Crystal & Space group & Functional & Permittivity at 633 nm (ε1) & Permittivity at 633 nm (ε2) \\
\hline
tetragonal Mg4In5Sn & P4/mmm & r²SCAN & -39 & 16 \\
tetragonal Mg2PdBi & P4/mmm & r²SCAN & -22 & 10 \\
Y2NiAl6Si4 & R-3m & r²SCAN & 5.4 & 24 \\
monoclinic Y3Ir2Ge4 & C2/m & r²SCAN & 6.1 & 18 \\
tetragonal YIrB4 & I4/mmm & r²SCAN & 13 & 13 \\
cubic Cr6AlGe & Pm-3 & r²SCAN & 8.7 & 26 \\
cubic ScZrF6 & Fm-3m & r²SCAN & 0.85 & 0.06 \\
orthorhombic Tb3Cu4Si4 & Immm & r²SCAN & 5.2 & 19 \\
monoclinic Tm3Cu4Sn4 & C2/m & r²SCAN & 7.1 & 19 \\
tetragonal Sc2CrGaC & P4/mmm & r²SCAN & 11 & 16 \\
monoclinic Ca2PtSi2 & C2/m & r²SCAN & 5.6 & 12 \\
hexagonal Zr3Rh2Ga4 & P-6 & r²SCAN & 2.7 & 28 \\